a-InGaZnO$_{4}$ obtained at a quenching rate of 270 K ps⁻¹, O atom (bonded to 2 In, 1 Ga and 1 Zn; 3.51 Å from the defect) at an O vacancy holding one H (charge +1; as H on metal; the missing O was bonded to 1 In, 1 Ga and 1 Zn; nearest metals Ga at 1.8 Å, Zn at 1.9 Å, In at 2.2 Å, Zn at 3.2 Å and Ga at 3.2 Å) | r²SCAN (remark: not checked against measurements; a learned potential made the glass; without the cell's charged background, about 0.2 eV higher per unit of positive charge; with the core hole its sign may differ) | O 1s BE shift (initial state only) vs. mean O BE of the defect-free film 0.17 eV | initial-state chemical shift of the O 1s XPS binding energy from the same atom's defect-free value 0.11 eV
amorphous-phase ZrO$_{2}$, reaction Zr-O + H2O → Zr-OH + H-O of one molecule with one Zr-O bond, single typical site: bond length 2.05 Å, Zr under attack with 7 O neighbors, departing O with 3 Zr neighbors and angles to the bond of 98° and 140° | r²SCAN on r²SCAN+rVV10 geometries (remark: barely checked against measurements; a learned potential made the glass; other bonds change too; probably about 0.2 eV too low, to judge by coupled cluster on molecules; the search is unsure in glasses with a metal; the attacked bond doesn't fully break) | transition state energy E$_{TS}$ (referenced to the free gas and pristine glass) 1.87 eV | E$_{a}$ (from the molecule's lowest state next to the bond) 0.16 eV
alpha-quartz SiO$_{2}$ (P3$_{2}$21), P-for-O substitution, +1 charge state, S = 1, near-C1 symmetry | PBEsol on HSE06 geometries (remark: the ground state is unsure) | summed spin population Σρ(O) 0.43 electrons | summed spin population Σρ(P) 1.46 electrons | summed spin population Σρ(Si) 0.11 electrons
aqueous-phase scission of the Si-O linkage by HF in the Si(OSiH$_{3}$)$_{2}$(CH$_{3}$)-OSiH$_{3}$ cluster representing a low-κ SiCOH dielectric, 3 additional explicit water molecules, 1 M etchant, associative mechanism | PBE0-D3(BJ)/SMD//B3LYP-D4 (remark: this method missed its lab check) | free energy of the pre-reaction complex with respect to the isolated reactants at 25 °C 31.1 kJ mol⁻¹ | relative Gibbs free energy of TS1 (Si-F bond forming and 2 H transfers, 25 °C, separated reactants set to zero) 74.7 kJ mol⁻¹ | free energy ΔG of the reaction intermediate referenced to infinitely separated reactants (adduct, 25 °C) 73.1 kJ mol⁻¹ | relative free energy of the product complex (PC) at 25 °C, with the sum of the isolated reactants set to zero 25.0 kJ mol⁻¹
the reaction CHCHCHCHCH* → CHCHCHCHC* + H* on Ru(10-11) | harmonic transition-state theory on r²SCAN+rVV10//rev-vdW-DF2 (remark: the same calculation in rev-vdW-DF2 missed its lab check on barriers) | log10 k$_{f}$(200 °C) in s⁻¹ 11.1 | log10 k$_{f}$(300 °C) in s⁻¹ 11.5 | log10 k$_{f}$(400 °C) in s⁻¹ 11.7 | log10 of the reverse rate constant in s⁻¹ at 300 °C, per site at unit coverages 4.2
clean molybdenum (110) surface, reaction C6H9* + H2 → hexyne + H* at a full inhibitor layer of 3-hexyne (bound by hexyne → C6H9* + ½ H2; 3.3 per nm²), 1.54 nm² surface unit cell | rev-vdW-DF2//r²SCAN+rVV10 (remark: r2SCAN+rVV10 missed its lab check on layers' densities and losses; the reference surface relaxed to a lower form) | ΔE$_{rxn}$ (separated reactants → adsorbed products) -1.00 eV | overall reaction energy, separated reactants to separated products 1.67 eV | by-product desorption energy 2.67 eV
monoclinic HfO$_{2}$ (P2$_{1}$/c), As-for-O substitution, O site with Hf coordination number 4 and average bond distance 2.20 Å, supercell moment 0 μB for charge +3, 1 μB for charge +2, metastable atomic arrangement for charge +2 | HISS + one-dimensional multiphonon theory with HSE06 coupling (remark: it has rearranged away from the named sites; one charge is never the lowest (negative U); from an extrapolated curve; near or past the s-wave limit, so it only shows fast capture; such values missed their lab check badly, and real capture can be far faster) | direct multiphonon electron capture cross-section at room temperature, charge state +3 3e-14 cm²
amorphous Al$_{2}$O$_{3}$ with 7.2 OH groups/nm², C atom (bonded to 3 H and C) of intact adsorbed butanal, θ = 0.90 nm⁻² | r²SCAN ΔSCF on r²SCAN+rVV10 geometries (remark: one small patch, and a learned potential made the glass; the surface is metastable, as it has a lower form) | C 1s core-electron binding energy (CEBE) from the adsorbate-free substrate's vacuum level on a scale anchored to one measured line 290.66 eV